Ge2Sc2Te5 (space group P3m1, no. 156) by DFT (PBE) -> calculated band-gap energy 0.00 eV
CoPtAl2 (space group Pmc21), on the lattice of CoNiAl2 by DFT (PBEsol) -> average nearest-neighbour interatomic distance 2.374 Å, mean distance between the platinum site and the 11 closest atoms 2.583 Å
ErP2 (space group P6/mmm, no. 191) by DFT (PBEsol) -> ΔEf -0.82 eV/atom
Ba3SrTa2O9 (space group P-3m1, no. 164), biaxially strained by -0.8% in the (11-20) plane by HSEsol -> calculated band-gap energy 4.92 eV
Cu5NiSn2 (space group Pmm2, no. 25) by MACE-MPA-0 (machine-learned potential) -> min. optical phonon freq. at Γ (imag. as negative) 85.61 cm⁻¹
Al6PAs5 (space group P3m1) by DFT (PBE) -> calculated band-gap energy 1.52 eV
HfTiN (space group Pmn2_1, no. 31), +2.4% biaxial strain in (010), no Poisson relaxation by PET-OMAD-S (machine-learned potential) -> strain-induced change in total energy 16.95 meV atom⁻¹, mean in-plane stress (negative in compression) 7.750 GPa
Sc2Ge2S5 (space group P-3m1) by vdW-DF-cx -> reciprocal of the direction-averaged inverse hole effective mass 0.486 m₀